Calculated properties

Q: What does PBE0-D3(BJ)//ωB97X-D3(BJ) give for the Ru⁺ + S + 2e⁻ channel of gas-phase RuS electron ionization (remark: not checked against measurements; includes a large, rough spin-orbit shift; an atom's spin-orbit lowering may be too small)?
A: The thermochemical threshold energy at 0 K is 11.32 eV.

Task: estimate the RPBE ΔSCF on r²SCAN+rVV10 geometries result for a surface Ir atom (bonded to 9 Ir, and to C and Co of the adsorbate; 0.2 Å above the adsorbate-free surface's top heavy atom) beside intact adsorbed CoCp2 on clean Ir(111) (adsorbed at a surface density of 0.98 × 10¹⁴ per cm²) (remark: its lab check passed, but had no case like this; partly dissociated, with a bond stretched by over 18%).
Answer: core-level Ir 4f7/2 binding energy (from the Fermi level, calibrated to one measured line) 60.53 eV and core-level Ir 4f7/2 binding-energy shift (relative to the substrate's own line) -0.27 eV

Q: What does LAK on r²SCAN geometries give for the 12 Zn atoms in amorphous ternary oxide containing gallium and zinc in a mole ratio of 5 to 1 (undefected host, quenched structure no. 1) (remark: such values missed their lab check; a learned potential made the glass)?
A: The mean size of the quadrupole coupling C_Q of ⁶⁷Zn (over all) is 21.8 MHz, the mean size of the quadrupole coupling C_Q of ⁶⁷Zn (over the 7 bonded to 4 O) is 24.2 MHz and the mean size of the quadrupole coupling C_Q of ⁶⁷Zn (over the 5 bonded to 5 O) is 18.6 MHz.

Q: What does HSE06 ΔSCF give for a Si atom (bonded to 4 O at 1.62 to 1.66 Å; 2.7 Å into the amorphous SiO2 from the Si/SiO2 interface at the channel's upper face) in a stack of HfO2/nitrided SiO2 on Si(001) (remark: atoms' shifts narrowly missed their lab check; one small model of the interface; the frozen core made Si's shifts 12% too large in test molecules; includes this model's interface dipole)?
A: The core-level Si 2p binding-energy shift (relative to the mean line inside the Si) is 3.41 eV.

Task: estimate the HSE06 on r²SCAN geometries result for an O atom (bonded to 2 In and 1 Ga; to 2 In, 1 Ga and 1 Zn without the defect; 2.05 Å from the defect) at interstitial H (charge +1; as a hydroxyl; nearest metals Ga at 2.4 Å, In at 2.5 Å, Zn at 2.8 Å, Ga at 2.9 Å and In at 3.4 Å) in amorphous In-Ga-Zn-O (In:Ga:Zn = 2:2:1) (remark: such values missed their lab check; a learned potential made the glass).
Answer: quadrupole coupling C_Q of ¹⁷O 4.55 MHz

Q: What does HSE06 on r²SCAN geometries give for an O atom (bonded to 1 In, 1 Ga and 1 Zn; 3.38 Å from the defect) at an O vacancy (charge 0; the missing O was bonded to 2 In and 2 Zn; nearest metals In at 1.5 Å, Zn at 2.3 Å, In at 2.3 Å, Zn at 3.3 Å and Ga at 3.4 Å) in amorphous InGaZnO4 of low density (5.24 g/cm³) (remark: such values missed their lab check; a learned potential made the glass)?
A: The quadrupole coupling C_Q of ¹⁷O is 6.28 MHz.

Task: estimate the r²SCAN on r²SCAN+rVV10 geometries result for a surface Ru atom (bonded to O and 9 Ru, and to Zn of the adsorbate; 1.1 Å below the adsorbate-free surface's top heavy atom; one of 3 alike) beside the adsorbed product of the step ZnEt2 → ZnEt* + Et* on (0001) face of ruthenium with 25% of its hcp hollows filled by oxygen in a 2×2 superstructure (adsorbed at a surface density of 0.99 × 10¹⁴ per cm²) (remark: the product may have lower forms).
Answer: Bader charge of Ru (ground state) 0.15 e and Bader charge of Ru (with the core hole, counting its charge) -0.15 e

Q: What does PBEsol give for C15 LuRh2 in Fd-3m (r2SCAN structure)?
A: The product ρλ of resistivity and mean free path (constant mean free path) is 15.6 ×10⁻¹⁶ Ω m².

Q: What does optB88-vdW//rev-vdW-DF2 give for the reaction Mo((CH3)3CN)2(N(CH3)2)2(NH2)* → Mo((CH3)3CN)2(N(CH3)2)(NH2)* + N(CH3)2* on Mo/N-terminated β-Mo2N(001) (remark: the same calculation in rev-vdW-DF2 missed its lab check)?
A: The activation barrier from the adsorbed reactant is 0.17 eV.

Task: estimate the rev-vdW-DF2 on r²SCAN+rVV10 geometries result for the reaction P-O + NH3 → P-NH2 + H-O of one molecule with one P-O bond in P-doped amorphous SiO2 (PSG) with eight Si atoms for every P atom (simulation cell Si₃₂P₄O₇₄) (local environment of one typical 1.56 Å bond: 4 O around the attacked P, 1 P and 1 Si around the departing O, with a 143° bond angle at the latter) (remark: not checked against measurements; the glass is a bond-switching model; other bonds change too).
Answer: energy of the molecule beside the bond before it reacts (relative to the free gas and the empty glass) -0.57 eV

Q: What does B2GP-PLYP-D3(BJ)//ωB97X-D3(BJ) give for the gas-phase dissociative ionization e⁻ + GaMe2(SH) → GaMe2⁺ + SH + 2 e⁻ (remark: not checked against measurements)?
A: The thermochemical threshold energy at 0 K is 9.69 eV.

Task: estimate the LAK on r²SCAN geometries result for an In atom (neighbours O at 2.07, 2.10, 2.12, 2.22, 2.33 and 2.40 Å; nearest metal Ga at 2.98 Å; 5.49 Å from the defect) at an O vacancy (charge +1; the missing O was bonded to 2 In and 1 Ga; nearest metals In at 2.0 Å, In at 3.0 Å, Ga at 3.1 Å, Ga at 3.2 Å and Ga at 3.3 Å) in amorphous ternary oxide containing indium and gallium in a mole ratio of 1 to 1 (remark: not checked against measurements; a learned potential made the glass; the isotropic part lacks core polarization; this form is never the stable one in HSE06).
Answer: isotropic ¹¹⁵In hyperfine coupling 49.9 MHz, principal ¹¹⁵In hyperfine value (smallest in size) 48.0 MHz, principal ¹¹⁵In hyperfine value (middle in size) 48.5 MHz and principal ¹¹⁵In hyperfine value (largest in size) 53.0 MHz

Q: What does PBE0-D3(BJ) give for the gas-phase reaction TaH(OMe)4 → Ta(OMe)3 + MeOH?
A: The magnitude of the transition state's imaginary frequency is 1138 cm-1, the Ta-H distance in the transition state (breaking bond) is 1.906 Å, the Ta-O distance in the transition state (breaking bond) is 2.144 Å and the O-H distance in the transition state (forming bond) is 1.194 Å.

Task: estimate the r²SCAN with semicore states result for an O atom (bonded to 2 In and 2 Zn at 1.99 to 2.30 Å) in amorphous In-Ga-Zn-O (In:Ga:Zn = 4:2:3) (undefected host, quenched structure no. 4) (remark: such values missed their lab check; a learned potential made the glass).
Answer: quadrupole coupling C_Q of ¹⁷O 3.10 MHz

Q: What does r2SCAN give for a Zn atom (bonded to 4 O at 1.87 to 2.09 Å) in amorphous In-Ga-Zn-O (In:Ga:Zn = 4:1:1) (undefected host, quenched structure no. 4) (remark: such values missed their lab check; a learned potential made the glass)?
A: The quadrupole coupling C_Q of ⁶⁷Zn is 33.3 MHz and the field-gradient asymmetry η is 0.69.

Q: What does RPBE give for interstitial C at the coincidence interface of B20 CoSi(001) with N-terminated TiN(111) (one solute atom per 1.15 nm², matched at 6:15 surface cells, rotated by 0°, TiN strained by 1.5% and -2.4%) (remark: the same calculation in r2SCAN missed its lab check; an idealized interface, with no sites tried inside the TiN; the host has moments that may be an artifact; the interface was relaxed in a higher electronic state)?
A: The Rice-Wang change in the work of separation per solute atom (negative if embrittling) (solute on the TiN fracture surface) is -0.10 eV.

Task: estimate the HSE06+D3(BJ)//r²SCAN+rVV10 result for a single Ru adatom on bare wurtzite ZnO(10-10) (remark: the same calculation in r2SCAN+rVV10 missed its lab check on metal adatoms; the adatom is metastable, as it's lower once it enters or rearranges the surface; functionals disagree on its spin).
Answer: adsorption energy from the free atom (negative if bound) -1.967 eV

Q: What does DD-PBE0 on HSE06 geometries give for a Cr_Hf center in monoclinic HfO₂ in P2₁/c, no. 14 (charge -1, spin 3/2, about C1 symmetry, nucleus: Cr with 6 O at 1.92 to 2.23 Å, part of the defect and with the most spin) (remark: not checked against measurements)?
A: The quadrupole coupling eQVzz/h of ⁵³Cr is 5.14 MHz.

Task: estimate the LAK on r²SCAN geometries result for an O atom (bonded to 1 Ga and 2 Zn; 3.05 Å from the defect) at an O vacancy (charge 0; the missing O was bonded to 2 Ga and 1 Zn; nearest metals Ga at 1.5 Å, Ga at 1.6 Å, Zn at 2.1 Å, Zn at 3.4 Å and Ga at 3.5 Å) in amorphous In-Ga-Zn-O (In:Ga:Zn = 1:2:1) (remark: such values missed their lab check; a learned potential made the glass).
Answer: quadrupole coupling C_Q of ¹⁷O 4.72 MHz

Q: What does ωB97M-V//ωB97X-D3(BJ) give for the gas-phase ion-pair formation e⁻ + MoCl4(OEt) → MoCl3(OEt)⁺ + Cl⁻ + e⁻ (remark: not checked against measurements)?
A: The thermochemical threshold energy at 0 K is 6.77 eV.

Task: estimate the r²SCAN+rVV10 result for a surface Si atom (bonded to 3 C, and to Hf of the adsorbate; 0.2 Å above the adsorbate-free surface's top heavy atom) beside the adsorbed product of the step Si-H* + Hf(NMe2)4 → Si-Hf(NMe2)3* + HNMe2 on 4H-SiC(0001) with a full monolayer of hydrogen atop the surface silicon atoms (adsorbed at a surface density of 1.02 × 10¹⁴ per cm²) (remark: the product may have lower forms).
Answer: bond length Si-C 1.93 Å and bond length Si-Hf (to the adsorbate) 2.92 Å

Q: What does LAK on r²SCAN geometries give for an H atom (neighbours Ga at 1.65 Å (which has 3 O), Zn at 1.74 Å (3 O); nearest O at 2.67 and 2.72 Å) at an O vacancy holding one H (charge -1; as H on metal; the missing O was bonded to 1 Ga and 2 Zn; nearest metals Ga at 1.9 Å, Zn at 2.0 Å, Zn at 2.5 Å, Zn at 3.5 Å and Zn at 3.6 Å) in amorphous In-Ga-Zn-O (In:Ga:Zn = 1:1:4) (remark: such values missed their lab check, which had only other elements; a learned potential made the glass; metals trap two of the electrons, and in HSE06 such forms are almost never as stable as charge +1; includes a lasting rearrangement of the glass)?
A: The quadrupole coupling C_Q of ²H is 0.062 MHz and the field-gradient asymmetry η is 0.52.

Q: What does ωB97M-V//ωB97X-D3(BJ) give for CH₂BrI⁺(g) dissociating from its rearranged geometry to CHBrI(g) and H⁺(g) (remark: not checked against measurements)?
A: The dissociation energy at 0 K is 8.10 eV.

Task: estimate the HSE06-D3(BJ)//r²SCAN+rVV10 result for the etch step (*Si)3Si(CH3) + H2O(g) + H2O(g) → (*Si)3Si(OH) + CH4(g) + H2O(g) (H2O replacing CH3, with a second H2O as the proton's relay) on fully CH₃-capped Si(111) (1:1 ratio of CH₃ to top-layer Si) (supercell cross-section 1.15 nm²) (remark: not checked against measurements).
Answer: co-adsorption energy of both molecules before reaction (negative if bound) -0.45 eV, reaction energy (from the separated reactants to the separated products) -0.80 eV, reaction energy (from the separated reactants to the adsorbed products, before desorption) -1.19 eV and desorption energy of both gaseous products 0.38 eV